Computed values

the reaction CHCHCCH2O* → CHCHCCHO* + H* on Ru(10-15)
functional: RPBE//rev-vdW-DF2
activation barrier from the adsorbed reactant: 0.52 eV